When P_C (next to 1 Si) in HfSiC2 (space group P3m1, #156) (1-in-16 replacement) is calculated with r²SCAN, the substitution energy is 1.99 eV.
When the (11-20) layered hexagonal AlN surface (space group P6_3/mmc, #194) (film 9.9 angstroms in thickness) is calculated with r²SCAN+D3(BJ), the ionization energy is 4.81 eV. When AlN (P63mc) is measured, the ionisation energy is 9.5 eV (air-exposed epitaxial film, unchanged after sputter and anneal, synchrotron ARUPS).